Simulation summary

ordered In₀.₅Ga₀.₅As, lattice As atom given an initial recoil energy, CuAu-ordered zinc blende structure, recoil bonded to 2 Ga and 2 In, 144-atom cell at 0 K, recoil direction about 3° off [1-11] and 5° from the nearest bond, impact parameter 0.2 Å to the Ga atom 2.5 Å ahead by r²SCAN molecular dynamics → greatest kinetic energy of any other atom (after a recoil of 6.91 eV) 4.4 eV, greatest kinetic energy of any other atom (after a recoil of 8.29 eV) 5.5 eV, greatest kinetic energy of any other atom (after a recoil of 9.09 eV) 6.1 eV, greatest kinetic energy of any other atom (after a recoil of 9.95 eV) 6.8 eV
bare Mo(110), N atom (bonded to 2 C and W, and to Mo of the surface) of intact adsorbed W(NtBu)2(NMe2)2, coverage 0.65 per nm² by r²SCAN+rVV10 (remark: partly dissociated, with a bond stretched by over 18%; at best metastable, as a reacted form is lower) → bond length N-C 1.46 Å, bond length N-W 2.47 Å, bond length N-Mo (to the surface) 2.17 Å, height above the adsorbate-free surface's top heavy atom 2.3 Å
InGaZnO₄ in the amorphous state, one Ne atom, at one cell's bottleneck, in a ring of 2 Ga, 1 In, 2 Zn and 5 O atoms, centred 0.91 Å from the nearest atom of the undisturbed glass, closest contact Ne to Zn 2.15 Å by r²SCAN+rVV10 (remark: a learned potential made the glass; bonds of the glass change; the top is approximate, as no saddle converged) → length of the hop over the barrier 2.7 Å, largest net move of an atom of the glass in the hop over the barrier 1.6 Å, barrier of that single hop from its shallower side (at coarser settings) 0.04 eV, barrier of that single hop from its deeper side (at coarser settings) 1.66 eV
a-SiO₂ (1.4 free OH nm⁻²), etch step (*O)SiF3 + HF(g) → *OH + SiF4(g) (HF breaking the last Si-O back bond, with a neighbouring group of the surface as the proton's relay; once the site has reacted with 2 HF), Si site, reactant r(Si-F) = 1.56, 1.57, 1.58 Å and r(Si-O) = 1.59 Å, rupture of the 1.59 Å bond, A_cell = 1.45 nm² by RPBE//r²SCAN+rVV10 (remark: r2SCAN+rVV10 missed its lab check on barriers; a higher saddle may lie on the way; one patch of a glass that a learned potential made; one site of one small amorphous model; the saddle covers only a later part of the step; the surface is metastable, as it has a lower form) → activation barrier (from the adsorbed state) 1.75 eV, transition-state energy (relative to the separated reactants) 1.60 eV
In-Ga-Zn oxide (amorphous, 1:3:2 metal atomic ratio), O atom (bonded to 1 Ga and 3 Zn; 2.96 Å from the defect) at interstitial H (charge +1; as a hydroxyl; nearest metals Ga at 2.3 Å, Ga at 2.4 Å, Zn at 2.5 Å, Zn at 2.9 Å and Ga at 3.1 Å) by LAK on r²SCAN geometries (remark: such values missed their lab check; a learned potential made the glass; includes a lasting rearrangement of the glass) → quadrupole coupling C_Q of ¹⁷O 1.62 MHz
cubic Y₂O₃, complex formed by a Hf substitutional on Y and a N substitutional on O, q = -1, S = 1/2, 6-fold coordinated Y site with a mean O–Y distance of 2.28 Å, approximate C1 symmetry by DFT-HSE06 → net spin on all the Hf atoms 0.00 electrons, net spin on all the N atoms 0.00 electrons, net spin on all the O atoms 0.39 electrons, net spin on all the Y atoms 0.60 electrons
Ta(CH₃OH)(CH₃O)₃(NH)* → Ta(CH₃O)₃(NH)* + CH₃OH* on the N-terminated ε-TaN(10-11) surface by r²SCAN+rVV10//rev-vdW-DF2 (remark: this method puts whole depositions too far uphill) → reaction energy (each species adsorbed separately) -0.97 eV
tetragonal lanthanum silicide (LaSi₂) (#141), Si self-interstitial by PBEsol + transition-state theory with r²SCAN vibrations (remark: the same calculation in r2SCAN missed its lab check on diffusion in compounds; a lower path may exist) → log10 of the defect's own diffusion coefficient in cm²/s at 300 °C (in the basal plane) -6.7
gallium arsenide (GaAs), Mo substitutional on Ga, spin-polarized, total moment 1 μB at charge state 0 and 0 μB at charge state -1 by DD-r²SCAN (remark: the spin is unsure) → mass-weighted displacement ΔQ between the charge states (0/-1) 1.03 amu^½ Å, largest displacement of an atom between the charge states (0/-1) 0.04 Å
cyclo[CH₂CH₂CH₂CH₂CHCH]* → cyclo[CH₂CH₂CH₂CHCHCH]* + H* on the Si/Ti-terminated C54-TiSi₂(131) surface (axes a < b < c) by harmonic transition-state theory on r²SCAN+rVV10//rev-vdW-DF2 (remark: the same calculation in rev-vdW-DF2 missed its lab check on barriers) → log10 of the forward rate constant in s⁻¹ (200 °C) 9.3, log10 of the forward rate constant in s⁻¹ (300 °C) 10.0, log10 of the forward rate constant in s⁻¹ (400 °C) 10.5, log10 of the backward rate constant in s⁻¹ (300 °C, per site at unit coverages) 9.7, log10 of the reaction probability per collision from the gas (300 °C) 0.0
a-GaZnO (Ga:Zn = 1:1), Zn atom (bonded to 5 O; to 4 O without the defect; 2.47 Å from the defect) at an O vacancy (charge +2; the missing O was bonded to 1 Ga and 2 Zn; nearest metals Zn at 2.5 Å, Zn at 2.5 Å, Ga at 2.8 Å, Ga at 3.1 Å and Ga at 3.4 Å) by LAK on r²SCAN geometries (remark: such values missed their lab check; a learned potential made the glass; includes a lasting rearrangement of the glass) → quadrupole coupling C_Q of ⁶⁷Zn 34.7 MHz
otherwise hydrogen-terminated Si(111) surface, loss peak (mostly the Si-H stretch of SiH bonded to three Si) in the infrared difference spectrum (after less before, reacting groups only, field normal to the surface, 20 cm-1 line width) of the step SiHCl3(g) → SiHCl2* + Cl* (at two neighbouring top atoms (bare Si and bare Si)), cell area 1.2 nm² by r²SCAN+rVV10 (remark: the product may have lower forms) → harmonic wavenumber 2148 cm-1